Calculated properties

With r2SCAN ΔSCF on r2SCAN+rVV10 geometries, we obtain for a surface Ti atom (bonded to 5 O, and to Cl of the adsorbate; 1.6 Å below the adsorbate-free surface's top heavy atom; one of 2 alike) beside intact adsorbed Si(nPr)Cl3 on hydroxylated (001) surface of anatase TiO2 with 4.7 terminal OH groups per nm² (coverage 0.78 per nm²) (remark: its lab check passed, but had no case like this; the real surface's full reconstruction is left out; its calibration, in a metal, may not carry over; less sure for a transition metal in a compound) a Ti 2p3/2 binding energy (referenced to the vacuum level of the adsorbate-free surface, calibrated to one measured line) of 463.44 eV. Calculations on tetragonal (P42/nmc) Hf0.5Zr0.5O2 with La on 9.38% of the cation sites and V on 9.38% of the cation sites (stress-free, one quasi-random Hf13Zr13La3V3O64 cell) with hybrid DFT (HSE06) (remark: not checked against measurements; the tetragonal cell is distorted, and is tetragonal only on average) yield a calculated band gap E_g (counting any defect levels) of 4.00 eV. With RPBE, we obtain for O diffusion along the Σ19 (116)[1-10] symmetric tilt grain boundary in bcc W (remark: the same calculation in r2SCAN missed its lab check) a ΔE_sub of O relative to the most stable O state there of 0.88 eV and an interstitial oxygen energy relative to the most stable oxygen state there of 0.00 eV. With DFT (r2SCAN), we obtain for a Ga atom (neighbours O at 1.93, 1.93, 1.95, 1.97 and 2.25 Å; H at 1.89 Å; nearest metal Ga at 2.97 Å; 1.89 Å from the defect) at interstitial H (charge -1; as H on metal; nearest metals Ga at 1.9 Å, In at 1.9 Å, Ga at 3.0 Å, Ga at 3.2 Å and Ga at 3.5 Å) in amorphous In-Ga oxide (In:Ga = 1:5) (remark: not checked against measurements; a learned potential made the glass; usually not the lowest form at this charge; without the cell's charged background, about 0.2 eV higher per unit of positive charge; with the core hole its sign may differ) a ΔE_B(Ga 1s, initial state) with respect to the pristine-film Ga average of 0.27 eV and an initial-state Ga 1s core-level shift (CLS) from the same atom's binding energy in the pristine structure of 0.33 eV.